Computed values

Calculations on the reaction MoH2Cp2* + H* → MoHCp2* + H2* on Mo(321) precovered with 10.8 H per nm² (1.67 nm² cell) with harmonic transition-state theory on optB88-vdW//rev-vdW-DF2 (remark: the same calculation in rev-vdW-DF2 missed its lab check on clean surfaces' barriers; an adsorbate's ring lies on the surface, and has nearly left its metal; the barrier may be too high, as the path starts above the reactants' lowest state; may be too fast, as any rise to the separated fragments isn't counted) yield a log10 of the forward reaction rate per site in s⁻¹ at unit coverages and 200 °C of -8.9, a log10 of the forward reaction rate per site in s⁻¹ at unit coverages and 300 °C of -5.1 and a log10 of the forward reaction rate per site in s⁻¹ at unit coverages and 400 °C of -2.3.

Calculations on the reaction HCOOH* → HCO* + OH* on Rh(211) precovered with 1.7 (MeCp) per nm² (periodic surface cell of 1.78 square nanometres) with harmonic transition-state theory on rev-vdW-DF2 (remark: this method missed its lab check on clean surfaces' barriers; the layer has a lower arrangement that the search missed) yield a log₁₀ of the forward rate constant kf (s⁻¹) at 200 °C of 7.7, a log₁₀ of the forward rate constant kf (s⁻¹) at 300 °C of 8.7 and a log₁₀ of the forward rate constant kf (s⁻¹) at 400 °C of 9.3.

Calculations on CHCHCCHCO(a) → CHCHCCHC(a) + O(a) on the Ir(100) facet with harmonic transition-state theory on rev-vdW-DF2 (remark: this method missed its lab check on barriers) yield a log₁₀ of the forward rate constant kf (s⁻¹) at 200 °C of 1.0, a log₁₀ of the forward rate constant kf (s⁻¹) at 300 °C of 2.9, a log₁₀ of the forward rate constant kf (s⁻¹) at 400 °C of 4.3 and a log10 of the reverse reaction rate per site in s⁻¹ at unit coverages and 300 °C of 5.0.

Calculations on the reaction AlH2(Cp)* → AlH(Cp)* + H* on Al-terminated NiAl(100) with harmonic transition-state theory on rev-vdW-DF2 (remark: this method missed its lab check on barriers; an adsorbate's ring lies on the surface, and has nearly left its metal) yield a log₁₀ of the forward rate constant kf (s⁻¹) at 200 °C of 7.0, a log₁₀ of the forward rate constant kf (s⁻¹) at 300 °C of 8.1, a log₁₀ of the forward rate constant kf (s⁻¹) at 400 °C of 9.0 and a log10 of the reverse reaction rate per site in s⁻¹ at unit coverages and 300 °C of 6.8.